First-principles data

According to r²SCAN + Kubo-Greenwood on PBEsol geometries, disorder due to antisite defects in OsAl (space group Pm-3m) (long-range order 0.00, with 1 for full order and 0 for random, initialized ferromagnetically, frozen ions, averaged over crystal directions) (remark: not checked against measurements; run without spin, though such a defect may be magnetic; the lattice partly rebuilt itself on relaxing; a cell changed shape, which a film might not allow; this functional tends to overestimate metals' moments; relaxed without spin) has a residual electrical resistivity of the up-spin subband alone (initial moments taken as spin up) of 410 uOhm cm and a spin-down residual resistivity (spin antiparallel to the initial moments) of 410 uOhm cm.
At the r²SCAN + Kubo-Greenwood on PBEsol geometries level, N atoms randomly occupying interstitial sites in cobalt monosilicide (space group P2_13) (6.2 per 100 host sites, ferromagnetic initial configuration, static lattice, directionally averaged) (remark: not checked against measurements; unreliable and perhaps mostly an artifact, as the method gives even the perfect crystal a sizable resistivity; the host has few or slow carriers, so it may be off severalfold; some moments ended antiparallel, which may not be the lowest order; this functional tends to overestimate metals' moments) shows a residual electrical resistivity of the up-spin subband alone (initial moments taken as spin up) of 860 uOhm cm and a spin-down residual resistivity (spin antiparallel to the initial moments) of 1000 uOhm cm.
At the PBEsol + Kubo-Greenwood level, randomly distributed substitutional Co on Si sites in dicobalt silicide (space group Pnma) (9% Si-site defects, equivalent to 3.1 in every 100 lattice sites, spins initialized ferromagnetically, lattice vibrations neglected, direction-averaged) (remark: may be somewhat high, as the method gives the perfect crystal a resistivity too; unreliable and perhaps mostly an artifact, as the method gives even the perfect crystal a sizable resistivity; the host has few or slow carriers, so it may be off severalfold; functionals differ widely on it; any ferromagnetism of this host is weak, and may not be real) shows a residual electrical resistivity of the up-spin subband alone (initial moments taken as spin up) of 140 uOhm cm and a spin-down residual resistivity (spin antiparallel to the initial moments) of 310 uOhm cm.
According to r²SCAN + Kubo-Greenwood on PBEsol geometries, O atoms randomly occupying interstitial sites in cobalt monoaluminide (space group Pm-3m) (11.8 per 100 host sites, ferromagnetic initial configuration, static lattice, directionally averaged) (remark: not checked against measurements; some moments ended antiparallel, which may not be the lowest order; the interstitials may not be on their most stable site; another site could change it twofold or more; not fully relaxed; this functional tends to overestimate metals' moments) has a residual electrical resistivity of the up-spin subband alone (initial moments taken as spin up) of 380 uOhm cm and a spin-down residual resistivity (spin antiparallel to the initial moments) of 800 uOhm cm.